First-principles data

Formula	Space group	Case	Method	Remark	Result
NaAu₃MnTe₄	#215	-	DFT (LDA)	doubtful	average DOS within approximately ±0.2 eV of the Fermi level 0.455 states/eV per atom
Rb₂GeBr₂I₂	#139	-	vdW-DF3-opt2	-	volume per atom 38.4 Å³/atom
Ge₂H₆O₂S	#63	[010] axis strained by -2.25%, remaining dimensions unchanged	DD-r²SCANH	-	calculated Eg (direct) 5.916 eV
Cs₂PbTe₂	#72	-	B1WC	-	calculated Eg (direct) 2.307 eV
Rb₂SiH₅F	#107	-	hybrid DFT (HSE06)	-	volume per atom 15.6 Å³/atom
Pd₂AuAl	#123	-	HSE12s	-	calculated band gap Eg 0.00 eV
SiBr3	R-3	on the lattice of SiI3	mTASK	doubtful	directionally averaged hole effective mass (harmonic mean) 3.353 mₑ
Ni₈Zn	#139	-	DFT (r2SCAN)	-	bulk modulus K 205 GPa